Relaxed structures from a DFT study of an ordered monolayer of the amine C8H19N (R-NH2 → RNH2*, R = octyl) on bare CoSi2(111), ending in a Si-Co-Si trilayer

They can include metastable forms, forms that only their symmetry keeps from distorting, and reference structures, such as a clean host or a free molecule. Many lattices were held, and may come from another functional. Learned potentials proposed many of the starting structures, and made any amorphous part.

A slab (16 C, 9 Co, 38 H, 2 N and 18 Si atoms), relaxed in rev-vdW-DF2 with the first 9 atoms held:
83
Lattice="-5.6293 3.2501 0 0 -6.5001 0 0 0 42" pbc="T T F"
Si -1.876 -3.25 1
Si -3.753 0 1
Si 0 0 1
Co 0 -4.333 1.766
Co -1.877 -1.083 1.766
Co -3.753 2.167 1.766
Si -3.753 -2.167 2.532
Si 0 -2.167 2.532
Si -1.877 1.083 2.532
Si -0.017 -4.345 4.05
Si -1.897 -1.093 4.062
Si -3.772 2.153 4.051
Co -3.763 -2.177 4.878
Co -0.021 -2.174 4.876
Co -1.888 1.075 4.879
Si -1.885 -3.247 5.687
Si -3.757 -0.006 5.663
Si -0.014 -0.009 5.677
Si -3.783 -2.184 7.198
Si -0.026 -2.18 7.2
Si -1.897 1.077 7.205
Co -1.9 -3.246 8
Co -3.78 -0.018 7.958
Co -0.028 -0.019 7.98
Si -0.019 -4.351 8.688
Si -1.917 -1.079 8.695
Si -3.767 2.149 8.655
N -1.881 -0.906 10.659
H -1.737 0.102 10.833
H -4.27 -2.778 10.897
H -1 -2.763 10.921
H -5.492 1.824 10.858
H -2.797 -1.206 11.068
C -0.826 -1.737 11.292
H -2.297 -3.939 11.943
N -3.942 -2.644 11.87
H -3.825 1.711 11.979
C -3.315 -3.886 12.364
H -4.775 -2.417 12.424
C -0.838 -1.699 12.814
H -0.598 -3.825 13.001
H -4.713 0.289 12.983
H -1.883 -1.686 13.164
H -0.383 -0.762 13.183
C -0.108 -2.915 13.389
C -3.261 -3.944 13.89
H -1.526 -5.229 14.016
H -3.041 0.405 14.02
H -4.288 -3.905 14.29
H -2.769 -3.038 14.279
C -2.55 1.307 14.422
C -0.062 -2.98 14.914
H -5.475 -1.876 15.025
H -3.958 -1.015 15.016
H -1.086 -2.943 15.321
H -5.198 1.17 15.314
C -4.979 -0.978 15.431
H -2.265 -0.934 16.047
H -0.751 -0.068 16.045
C -2.489 1.214 15.953
H -1.995 -4.388 16.357
H -3.511 1.246 16.364
C -1.771 -0.041 16.462
H -4.69 -3.23 17.02
H -3.177 -2.361 17.021
C -4.916 -1.085 16.953
H -0.306 -4.311 17.371
C -4.196 -2.34 17.44
H -4.422 -0.192 17.369
H -1.463 -2.32 18.035
C -1.697 -0.168 17.99
H -5.577 1.808 18.039
H -1.204 -5.775 18.409
H -2.715 -0.148 18.411
C -0.966 -1.433 18.464
C -4.132 -2.452 18.96
H -3.602 -3.363 19.284
H -5.137 -2.475 19.401
H -3.617 -1.59 19.402
C -0.869 -1.606 19.982
H -0.328 -2.535 20.232
H -1.859 -1.667 20.454
H -0.33 -0.775 20.459

A slab (16 C, 9 Co, 38 H, 2 N and 18 Si atoms), relaxed in rev-vdW-DF2 with the first 9 atoms held:
83
Lattice="-5.6293 3.2501 0 0 -6.5001 0 0 0 42" pbc="T T F"
Si -1.876 -3.25 1
Si -3.753 0 1
Si 0 0 1
Co 0 -4.333 1.766
Co -1.877 -1.083 1.766
Co -3.753 2.167 1.766
Si -3.753 -2.167 2.532
Si 0 -2.167 2.532
Si -1.877 1.083 2.532
Si -1.899 -1.093 4.046
Si -0.016 -4.345 4.062
Si -3.773 2.151 4.063
Co -3.764 -2.183 4.87
Co -0.026 -2.174 4.873
Co -1.881 1.075 4.877
Si -3.76 -0.008 5.634
Si -1.884 -3.269 5.7
Si -5.624 3.247 5.701
Si -3.756 -2.193 7.202
Si -0.033 -2.178 7.193
Si -1.882 1.052 7.213
Co -3.774 -0.016 7.914
Co -1.889 -3.277 8.015
Co -0.004 -0.027 8.014
Si -5.624 -1.078 8.681
Si -3.783 2.123 8.704
Si -1.876 -1.116 8.759
H -2.071 -4.464 10.381
H -4.159 -1.693 10.547
N -5.172 -1.519 10.686
H -2.97 0.665 10.723
N -2.993 1.696 10.71
H -5.625 -2.442 10.791
H -4.878 0.326 11.611
H -0.858 -3.569 11.798
C -5.423 -0.604 11.817
C -3.427 -4.16 11.95
H -3.073 -3.113 11.906
H -4.534 2.381 11.956
H -1.832 -4.924 13.192
H -5.476 -2.226 13.233
H -3.94 -1.369 13.189
C -5.035 -1.212 13.165
C -2.927 1.664 13.225
H -3.295 0.626 13.254
H -0.926 -3.496 14.369
C -5.466 -0.404 14.39
H -5.033 0.607 14.352
C -3.354 -4.093 14.49
H -2.935 -3.068 14.473
H -4.452 2.546 14.485
H -5.495 -2.111 15.718
H -3.974 -1.235 15.72
C -5.071 -1.087 15.7
H -1.847 -4.927 15.796
C -2.938 -4.789 15.784
H -3.352 0.692 15.803
H -0.968 -3.443 16.947
C -3.378 -4.029 17.034
H -4.475 -3.884 17.006
H -2.956 -3.005 17.008
C -5.506 -0.338 16.96
H -5.086 0.679 16.953
H -5.523 -2.075 18.246
H -4.001 -1.199 18.25
C -5.098 -1.053 18.247
H -1.902 -4.843 18.391
C -2.992 -4.7 18.353
H -3.411 0.783 18.387
H -4.557 -3.756 19.492
H -0.978 -3.431 19.522
H -3.04 -2.875 19.495
C -5.518 -0.328 19.525
H -5.097 0.687 19.526
C -3.462 -3.894 19.564
H -5.545 -2.068 20.848
C -5.101 -1.061 20.801
C -3.117 -4.493 20.926
H -4.007 -1.187 20.851
H -2.032 -4.593 21.061
H -3.554 1.008 21.053
H -3.495 -3.859 21.743
H -5.416 -0.514 21.702

A slab (16 C, 9 Co, 38 H, 2 N and 18 Si atoms), relaxed in rev-vdW-DF2 with the first 9 atoms held:
83
Lattice="-5.6293 3.2501 0 0 -6.5001 0 0 0 42" pbc="T T F"
Si -1.876 -3.25 1
Si -3.753 0 1
Si 0 0 1
Co 0 -4.333 1.766
Co -1.877 -1.083 1.766
Co -3.753 2.167 1.766
Si -3.753 -2.167 2.532
Si 0 -2.167 2.532
Si -1.877 1.083 2.532
Si -1.895 -1.092 4.049
Si -0.015 -4.341 4.05
Si -3.771 2.157 4.062
Co -3.764 -2.18 4.878
Co -0.016 -2.169 4.884
Co -1.887 1.081 4.88
Si -3.761 0.004 5.646
Si -1.888 -3.258 5.683
Si -0.002 -0.007 5.68
Si -3.775 -2.178 7.192
Si -0.027 -2.179 7.211
Si -1.893 1.074 7.207
Co -3.768 -0.019 7.931
Co -1.904 -3.261 7.992
Co -0.022 -0.009 7.989
Si -3.779 2.167 8.648
Si -0.006 -4.349 8.68
Si -1.903 -1.1 8.696
H -4.04 0.713 10.504
N -3.864 1.733 10.562
H -1.856 -5.163 10.946
H -4.691 2.153 11.047
H -2.314 -3.47 11.126
C -2.638 -4.501 11.352
H -1.2 -0.762 11.858
H -0.166 -6.009 12.057
N -0.345 -0.477 12.351
C -2.86 -4.701 12.849
H -3.05 -0.364 12.774
H -4.579 0.498 12.765
H -3.438 -3.847 13.241
C -3.575 0.499 13.223
H -1.877 -4.648 13.348
H -0.64 -2.719 13.837
H -2.185 -1.897 13.815
C -0.488 -0.569 13.813
H -1.034 0.292 14.235
C -1.176 -1.855 14.258
H -5.111 2.728 14.261
H -3.907 -1.843 14.727
H -5.434 -0.993 14.709
C -3.706 0.311 14.735
C -4.425 -0.969 15.156
H -2.708 0.336 15.201
H -4.23 1.181 15.162
C -1.271 -1.978 15.786
H -1.485 -4.128 15.879
H -3.003 -3.269 15.868
H -0.257 -1.944 16.218
H -1.778 -1.089 16.193
C -1.985 -3.235 16.286
H -0.642 -5.666 16.655
H -4.755 -3.28 16.663
C -4.535 -1.133 16.672
C -5.263 -2.406 17.099
H -3.528 -1.117 17.117
H -5.042 -0.255 17.101
C -2.057 -3.342 17.816
H -2.286 1.002 17.916
H -3.806 1.877 17.914
H -1.035 -3.313 18.235
H -2.551 -2.444 18.225
C -2.78 -4.597 18.322
C -5.369 -2.578 18.611
H -0.275 -0.255 18.882
H -0.271 -4.988 19.072
H -4.379 -2.614 19.079
C -2.857 -4.727 19.847
H -3.093 -0.395 19.889
H -4.629 0.502 19.889
H -1.841 -4.729 20.278
H -3.358 -3.843 20.277
C -3.596 0.507 20.278
H -3.649 0.416 21.373

A slab (16 C, 12 Co, 38 H, 2 N and 24 Si atoms), relaxed in rev-vdW-DF2 with the first 12 atoms held:
92
Lattice="-7.5057 0 0 0 -6.5001 0 0 0 42" pbc="T T F"
Si -5.629 -3.25 1
Si -1.876 -3.25 1
Si -3.753 0 1
Si 0 0 1
Co -3.753 -4.333 1.766
Co 0 -4.333 1.766
Co -5.629 -1.083 1.766
Co -1.877 -1.083 1.766
Si -5.629 -5.417 2.532
Si -1.877 -5.417 2.532
Si -3.753 -2.167 2.532
Si 0 -2.167 2.532
Si -3.756 -4.354 4.044
Si -5.623 -1.095 4.043
Si -0.001 -4.335 4.058
Si -1.873 -1.092 4.059
Co -5.643 -5.428 4.874
Co -1.872 -5.422 4.879
Co -7.499 -2.161 4.875
Co -3.743 -2.184 4.87
Si -0.011 -6.495 5.727
Si -5.632 -3.255 5.669
Si -1.862 -3.246 5.688
Si -3.753 -0.011 5.654
Si -5.643 -5.431 7.192
Si -1.889 -5.42 7.214
Si -7.486 -2.17 7.2
Si -3.752 -2.173 7.193
Co -3.77 -0.014 7.934
Co -5.618 -3.268 7.957
Co -1.864 -3.243 7.991
Co -0.016 -0.001 8.052
Si -7.495 -4.34 8.712
Si -3.752 -4.336 8.686
Si -5.633 -1.086 8.705
Si -1.883 -1.091 8.713
H -7.311 -2.679 10.436
H -3.046 -6.335 10.473
N -7.453 -3.682 10.661
N -2.391 -0.607 10.7
H -3.101 -2.576 10.889
H -0.904 -3.786 11.028
H -5.469 -4.193 11.054
H -1.549 -0.212 11.137
H -6.75 -6.266 11.434
C -3.02 -1.67 11.526
C -6.419 -4.145 11.621
H -4.05 -1.372 11.787
C -6.761 -5.497 12.232
H -6.3 -3.392 12.424
H -1.122 -2.025 12.485
H -0.283 -5.464 12.655
H -2.557 -4.1 12.726
C -2.191 -1.966 12.77
H -4.756 -5.917 12.938
H -6.077 -1.506 13.336
C -5.784 -5.862 13.351
C -2.589 -3.269 13.462
H -2.263 -1.124 13.486
H -3.642 -3.212 13.797
H -5.766 -5.043 14.098
C -6.125 -0.671 14.063
H -0.63 -3.626 14.306
H -7.175 -0.633 14.415
H -1.96 -5.739 14.593
C -1.684 -3.598 14.647
H -4.158 -1.016 14.903
C -5.209 -0.97 15.249
C -2.027 -4.917 15.334
H -5.514 -3.115 15.288
H -1.736 -2.776 15.386
H -3.083 -4.898 15.668
C -5.558 -2.26 15.992
H -5.253 -0.121 15.961
H -0.063 -5.223 16.187
H -6.608 -2.212 16.341
H -1.337 -0.876 16.415
C -1.119 -5.234 16.521
H -3.595 -2.609 16.826
C -4.639 -2.539 17.183
C -1.43 -0.079 17.177
H -4.976 -4.693 17.287
H -1.206 -4.427 17.276
H -2.488 -0.091 17.5
C -5.013 -3.809 17.946
H -4.665 -1.673 17.871
H -6.968 -0.404 18.062
H -6.036 -3.742 18.351
C -0.523 -0.396 18.364
H -4.329 -3.991 18.789
H -0.755 -1.379 18.803
H -0.633 -6.141 19.16

A slab (16 C, 12 Co, 38 H, 2 N and 24 Si atoms), relaxed in rev-vdW-DF2 with the first 12 atoms held:
92
Lattice="-7.5057 0 0 0 -6.5001 0 0 0 42" pbc="T T F"
Si -5.629 -3.25 1
Si -1.876 -3.25 1
Si -3.753 0 1
Si 0 0 1
Co -3.753 -4.333 1.766
Co 0 -4.333 1.766
Co -5.629 -1.083 1.766
Co -1.877 -1.083 1.766
Si -5.629 -5.417 2.532
Si -1.877 -5.417 2.532
Si -3.753 -2.167 2.532
Si 0 -2.167 2.532
Si -3.753 -4.34 4.049
Si -5.632 -1.096 4.04
Si -1.876 -1.099 4.043
Si -7.504 -4.36 4.06
Co -5.623 -5.435 4.889
Co -1.879 -5.437 4.888
Co -3.757 -2.155 4.872
Co 0.001 -2.187 4.872
Si -5.628 -3.26 5.674
Si -1.881 -3.257 5.657
Si -7.503 -0.007 5.689
Si -3.753 -0.007 5.735
Si -5.616 -5.446 7.215
Si -1.882 -5.447 7.213
Si -7.501 -2.183 7.196
Si -3.761 -2.166 7.182
Co -1.881 -3.272 7.937
Co -5.631 -3.269 7.965
Co -7.499 -0.017 7.997
Co -3.752 -0.02 8.069
Si -3.755 -4.323 8.666
Si -0.006 -4.34 8.686
Si -5.629 -1.121 8.732
Si -1.871 -1.129 8.667
N -0.112 -4.166 10.626
H -2.935 -5.956 10.769
H -0.186 -3.152 10.802
H -1.02 -4.627 10.937
H -6.45 -5.824 11.084
H -5.569 -4.284 11.117
C -6.511 -4.773 11.419
H -1.513 -1.125 11.39
N -2.386 -5.752 11.622
C -1.904 -0.505 12.221
H -3.019 -5.264 12.266
H -3.772 -1.594 12.367
C -6.769 -4.703 12.927
H -2.08 -3.281 12.95
H -1.043 -0.285 12.878
C -2.934 -1.294 13.026
H -0.351 -4.783 13.096
H -6.102 -0.251 13.072
H -6.472 -3.714 13.33
C -6.078 -5.837 13.697
C -2.317 -2.514 13.71
H -3.363 -0.628 13.8
H -5.007 -5.608 13.85
H -1.347 -2.226 14.165
H -4.19 -3.39 14.375
H -2.479 -5.153 14.801
C -3.206 -3.109 14.802
H -0.33 -6.261 14.869
H -6.24 -1.748 14.948
C -6.747 -6.152 15.036
C -2.588 -4.311 15.513
H -3.42 -2.323 15.551
H -6.639 -5.298 15.732
C -6.232 -0.93 15.696
H -1.559 -4.056 15.835
H -5.174 -0.805 15.994
H -4.44 -4.974 16.423
H -0.616 -1.469 16.586
C -3.394 -4.773 16.727
H -2.783 -0.343 16.671
H -6.551 -3.442 16.767
C -7.067 -1.355 16.903
C -2.816 -6.014 17.405
H -3.45 -3.946 17.462
C -6.601 -2.659 17.547
H -1.765 -5.817 17.683
H -7.067 -0.547 17.662
H -5.567 -2.54 17.92
H -1.041 -3.269 18.321
H -4.656 -0.158 18.388
C -3.603 -6.448 18.64
C -0.008 -3.121 18.682
H -7.172 -4.073 19.119
H -3.178 -0.857 19.094
H -3.599 -5.657 19.408
H -0.045 -2.375 19.492

A slab (16 C, 12 Co, 38 H, 2 N and 24 Si atoms), relaxed in rev-vdW-DF2 with the first 12 atoms held:
92
Lattice="3.7529 6.5001 0 -3.7529 6.5001 0 0 0 42" pbc="T T F"
Si 0 0 1
Si -1.876 3.25 1
Si 1.877 3.25 1
Si 0 6.5 1
Co 0 2.167 1.766
Co -1.877 5.417 1.766
Co 1.876 5.417 1.766
Co 0 8.667 1.766
Si 0 4.333 2.532
Si -1.877 7.583 2.532
Si 1.876 7.583 2.532
Si 0 10.834 2.532
Si -1.872 5.41 4.048
Si 0.003 8.655 4.048
Si 0.009 2.153 4.071
Si 1.871 5.413 4.06
Co 0.004 4.335 4.878
Co -1.859 7.57 4.884
Co 1.873 7.573 4.884
Co -0.01 10.837 4.851
Si 1.871 9.756 5.62
Si 0 0.003 5.657
Si 1.873 3.25 5.653
Si 0.009 6.493 5.721
Si -0.002 4.331 7.205
Si -1.831 7.549 7.202
Si 1.865 7.565 7.215
Si -0.013 10.837 7.167
Co 1.848 9.753 7.889
Co -3.743 6.493 7.955
Co -1.87 9.729 7.952
Co 0.031 6.467 8.074
Si -0.01 2.163 8.574
Si -1.891 5.404 8.706
Si 1.921 5.378 8.719
Si 0 8.673 8.716
N -0.373 2.468 10.53
H -0.441 3.498 10.601
H 2.416 8.629 10.697
N 1.963 5.451 10.83
H 1.93 6.463 11.016
H -2.124 8.697 10.996
H 0.265 11.678 10.99
H 1.052 5.086 11.146
H -3.127 7.281 11.233
H -0.689 10.224 11.232
C 0.656 1.869 11.409
C -0.642 11.294 11.496
C 0.536 2.208 12.887
H 0.51 3.307 13.026
C -0.566 11.507 13.003
H -2.166 4.809 13.115
H 3.178 6.091 13.227
H -1.095 8.512 13.227
H -0.42 1.828 13.299
H 0.715 9.797 13.376
H 2.289 4.587 13.498
H -1.998 7.023 13.475
C 0.693 10.88 13.609
C -2.035 8.114 13.655
C 0.791 11.081 15.122
C -2.063 8.378 15.158
H 1.631 2.968 15.342
H -0.807 4.428 15.262
H -3.002 5.663 15.35
H 0.075 8.236 15.446
H -1.654 2.898 15.505
H 0.764 1.453 15.592
H -0.1 10.64 15.608
C -1.701 3.98 15.741
H -0.785 6.714 15.684
C -0.846 7.802 15.881
C -1.614 4.17 17.256
H 0.536 4.027 17.394
C -0.854 8.043 17.389
H -1.658 5.249 17.496
H -0.301 2.49 17.601
H -0.917 9.132 17.588
H 1.285 7.908 17.676
H 1.247 10.221 17.733
H -1.774 7.608 17.827
C -0.351 3.563 17.867
H 0.43 6.383 17.907
C 0.366 7.468 18.108
C -0.268 3.718 19.384
C 0.33 7.716 19.615
H -0.293 4.778 19.68
H 0.661 3.281 19.784
H 0.291 8.795 19.837
H -1.114 3.216 19.88
H -0.564 7.256 20.068
H 1.214 7.3 20.122

A slab (16 C, 15 Co, 38 H, 2 N and 30 Si atoms), relaxed in rev-vdW-DF2 with the first 15 atoms held:
101
Lattice="-9.3821 3.2501 0 0 -6.5001 0 0 0 42" pbc="T T F"
Si -5.629 -3.25 1
Si -1.876 -3.25 1
Si -7.506 0 1
Si -3.753 0 1
Si 0 0 1
Co -3.753 -4.333 1.766
Co 0 -4.333 1.766
Co -5.629 -1.083 1.766
Co -1.877 -1.083 1.766
Co -7.506 2.167 1.766
Si -1.877 -5.417 2.532
Si -7.506 -2.167 2.532
Si -3.753 -2.167 2.532
Si 0 -2.167 2.532
Si -5.629 1.083 2.532
Si -3.744 -4.345 4.047
Si -1.877 -1.101 4.049
Si -7.496 2.155 4.048
Si -9.369 -1.099 4.063
Si -5.627 -1.085 4.062
Co -1.863 -5.43 4.875
Co -7.494 -2.18 4.886
Co -3.766 -2.175 4.879
Co -9.376 1.078 4.869
Co -5.62 1.09 4.887
Si -1.873 -3.251 5.64
Si -9.376 -3.249 5.69
Si -5.625 -3.247 5.728
Si -7.5 0 5.653
Si -3.754 -0.002 5.667
Si -1.862 -5.425 7.197
Si -7.486 -2.2 7.207
Si -3.764 -2.167 7.198
Si -9.37 1.087 7.19
Si -5.616 1.095 7.216
Co -1.885 -3.246 7.917
Co -7.495 -0.024 7.946
Co -9.361 -3.255 8.007
Co -3.738 -0.003 7.958
Co -5.624 -3.244 8.071
Si -0.006 -4.325 8.623
Si -3.731 -4.328 8.708
Si -5.631 -1.071 8.709
Si -1.871 -1.087 8.667
Si -7.508 2.135 8.736
H -5.025 0.401 10.53
N -0.309 -4.019 10.575
H -1.328 -4.122 10.711
H -0.097 -3.014 10.676
N -5.412 -0.551 10.666
H -3.705 -1.76 10.797
H -8.067 -2.063 10.905
H -6.337 -0.454 11.108
H -0.834 -0.048 11.221
H -5.749 -3.128 11.322
C -8.896 -1.632 11.498
C -4.492 -1.394 11.482
C -0.365 -6.006 12.067
C -5.235 -2.556 12.12
H -3.568 -3.924 12.183
H -8.475 -1.012 12.31
H -4.003 -0.77 12.252
H -8.138 2.323 12.253
H -1.184 -5.58 12.681
H -6.015 -2.169 12.807
H -0.84 -2.194 12.817
C -4.291 -3.475 12.895
H -5.564 1.276 12.918
C -8.909 2.782 12.905
C -5.027 -4.584 13.647
H -3.694 -2.88 13.614
C -0.347 -1.564 13.585
H -8.357 -3.152 13.68
H -8.036 0.386 13.949
H -3.313 0.614 13.887
H -1.172 -1.102 14.162
H -5.816 -4.136 14.283
H -0.785 -4.18 14.41
H -5.4 -0.69 14.499
C -8.887 0.814 14.516
C -4.115 1.051 14.516
C -0.289 -3.564 15.185
C -4.862 -0.068 15.242
H -3.6 -4.808 15.258
H -8.429 1.454 15.295
H -3.174 -1.402 15.438
H -7.98 -1.631 15.453
H -1.107 -3.131 15.795
H -5.646 0.375 15.888
H -0.694 -6.231 15.955
H -5.251 -2.728 16.048
C -8.802 -1.213 16.065
C -3.96 -0.969 16.086
C -0.207 -5.6 16.717
C -4.726 -2.093 16.783
H -8.315 -0.599 16.845
H -3.429 -0.355 16.837
H -8.94 -2.997 17.327
H -1 -5.205 17.374
H -4.056 -2.743 17.368
H -5.486 -1.688 17.471

A slab (16 C, 15 Co, 38 H, 2 N and 30 Si atoms), relaxed in rev-vdW-DF2 with the first 15 atoms held:
101
Lattice="-9.3821 3.2501 0 0 -6.5001 0 0 0 42" pbc="T T F"
Si -5.629 -3.25 1
Si -1.876 -3.25 1
Si -7.506 0 1
Si -3.753 0 1
Si 0 0 1
Co -3.753 -4.333 1.766
Co 0 -4.333 1.766
Co -5.629 -1.083 1.766
Co -1.877 -1.083 1.766
Co -7.506 2.167 1.766
Si -1.877 -5.417 2.532
Si -7.506 -2.167 2.532
Si -3.753 -2.167 2.532
Si 0 -2.167 2.532
Si -5.629 1.083 2.532
Si -5.626 -1.085 4.048
Si -7.5 2.166 4.046
Si -3.752 -4.354 4.052
Si -9.371 -1.103 4.051
Si -1.869 -1.109 4.063
Co -1.87 -5.441 4.874
Co -7.492 -2.165 4.888
Co -3.753 -2.182 4.883
Co -9.371 1.068 4.885
Co -5.638 1.087 4.884
Si -5.63 -3.251 5.729
Si -1.873 -3.257 5.672
Si -7.497 -0.005 5.732
Si -3.757 -0.006 5.674
Si -9.373 3.241 5.685
Si -1.862 -5.443 7.198
Si -7.492 -2.177 7.207
Si -3.751 -2.187 7.211
Si -9.361 1.059 7.212
Si -5.635 1.081 7.2
Co -1.861 -3.269 7.975
Co -3.747 -0.02 7.972
Co -9.377 3.215 7.989
Co -5.619 -3.256 8.055
Co -7.5 -0.013 8.056
Si -3.74 -4.36 8.673
Si -9.378 -1.123 8.703
Si -5.626 -1.075 8.715
Si -1.889 -1.102 8.728
Si -7.487 2.166 8.736
H -0.007 -2.041 10.475
N -1.899 -1.104 10.69
H -4.908 -2.197 10.898
H -1.994 -0.114 10.959
H -2.763 -1.595 11.06
C -0.661 -1.711 11.299
H -4.024 -4.402 11.411
H -1.674 -3.566 11.639
H -8.617 -0.805 11.695
N -4.426 -2.384 11.793
H -0.115 -0.924 11.844
H -5.673 -4.134 11.982
C -4.62 -3.808 12.131
C -0.99 -2.894 12.193
H -4.893 -1.792 12.49
C -9.127 -0.429 12.604
H -0.85 -5.487 13.031
H -7.807 -2.887 13.029
H -1.537 -2.549 13.091
H -8.404 0.241 13.109
H -3.486 0.379 13.082
C -0.092 -4.846 13.528
C -4.175 -4.128 13.55
H -3.169 -3.71 13.719
H -5.15 0.434 13.68
C -4.141 0.87 13.83
C -8.279 -2.458 13.935
H -4.843 -3.627 14.275
H -0.587 -4.458 14.44
H -7.509 -1.815 14.407
H -0.074 -0.955 14.443
H -7.034 1.601 14.395
H -2.873 -1.407 14.678
C -8.664 2.92 14.902
C -3.633 0.534 15.231
C -7.491 2.027 15.307
H -2.648 -5.484 15.38
H -4.486 -1.449 15.4
C -3.493 -0.965 15.483
H -6.708 -3.85 15.779
H -9.118 -3.137 15.811
H -8.673 0.262 15.81
H -4.307 0.978 15.989
H -2.101 -3.225 16.217
C -7.892 0.9 16.258
H -7.034 0.255 16.508
C -2.871 -1.309 16.836
H -1.881 -0.817 16.916
H -3.698 -3.297 16.963
C -2.707 -2.813 17.046
H -8.294 1.303 17.202
H -3.49 -0.885 17.65
C -2.066 -3.181 18.382
H -1.97 -4.273 18.496
H -1.057 -2.745 18.471
H -2.665 -2.807 19.227

A slab (16 C, 15 Co, 38 H, 2 N and 30 Si atoms), relaxed in rev-vdW-DF2 with the first 15 atoms held:
101
Lattice="-9.3821 3.2501 0 0 -6.5001 0 0 0 42" pbc="T T F"
Si -5.629 -3.25 1
Si -1.876 -3.25 1
Si -7.506 0 1
Si -3.753 0 1
Si 0 0 1
Co -3.753 -4.333 1.766
Co 0 -4.333 1.766
Co -5.629 -1.083 1.766
Co -1.877 -1.083 1.766
Co -7.506 2.167 1.766
Si -1.877 -5.417 2.532
Si -7.506 -2.167 2.532
Si -3.753 -2.167 2.532
Si 0 -2.167 2.532
Si -5.629 1.083 2.532
Si -3.746 -4.346 4.049
Si -9.371 -1.095 4.047
Si -7.506 2.151 4.047
Si -5.62 -1.096 4.064
Si -1.873 -1.088 4.063
Co -1.866 -5.412 4.881
Co -7.494 -2.18 4.877
Co -3.745 -2.181 4.885
Co -0.009 -2.176 4.88
Co -5.629 1.081 4.873
Si -3.75 0.001 5.644
Si -5.626 -3.247 5.701
Si -1.873 -3.246 5.72
Si -7.502 -0.004 5.655
Si -0.001 -0.003 5.669
Si -1.859 -5.405 7.207
Si -7.496 -2.175 7.2
Si -3.735 -2.196 7.207
Si -0.004 -2.173 7.2
Si -5.629 1.091 7.198
Co -7.514 -0.009 7.943
Co -3.743 -0.013 7.933
Co -5.614 -3.243 8.022
Co -9.372 3.239 7.961
Co -1.869 -3.244 8.057
Si -3.75 -4.363 8.717
Si -9.371 -1.091 8.712
Si -5.608 -1.07 8.659
Si -1.886 -1.071 8.695
Si -7.5 2.165 8.684
H -6.654 0.107 10.484
N -5.927 -0.621 10.62
H -1.489 0.358 10.628
H -0.002 -1.792 10.712
N -1.757 -0.64 10.676
H -7.129 -2.315 10.851
H -4.709 -2.964 11.031
H -5.092 -0.161 11.009
H -2.69 -0.694 11.107
H -2.01 -3.189 11.407
C -0.757 -1.443 11.442
C -6.417 -1.734 11.469
C -5.268 -2.617 11.923
H -9.158 -0.75 11.909
C -1.405 -2.626 12.144
H -6.451 2.089 12.059
H -0.242 -0.793 12.17
H -6.964 -1.328 12.337
H -4.099 1.342 12.436
H -4.571 -2.026 12.552
C -5.78 -3.818 12.714
C -0.335 -3.537 12.746
H -2.089 -2.265 12.939
H -1.577 -5.278 13.1
C -4.674 -4.71 13.274
H -8.985 0.326 13.31
H -8.558 -2.684 13.475
H -6.407 -3.464 13.554
H -5.959 0.089 13.646
C -0.88 -4.628 13.666
H -3.949 -4.088 13.832
H -3.528 -0.644 13.999
C -5.219 0.701 14.198
C -9.158 -2.232 14.288
H -1.487 -4.17 14.472
H -1.039 -0.699 14.669
C -4.158 -0.214 14.805
H -8.041 1.798 14.819
H -8.461 -1.58 14.85
H -5.441 -1.941 14.987
H -5.785 1.182 15.018
C -0.283 -0.094 15.207
H -3.471 0.382 15.436
H -3.064 -2.708 15.479
C -4.763 -1.35 15.631
C -8.548 2.235 15.699
H -0.811 -6.147 16.072
H -0.424 -2.75 16.099
H -7.781 -3.663 16.224
C -3.713 -2.269 16.255
H -5.401 -0.919 16.425
C -9.04 1.11 16.608
H -4.175 -3.1 16.812
H -8.218 0.437 16.901
H -3.063 -1.716 16.951
H -0.11 -1.74 17.53
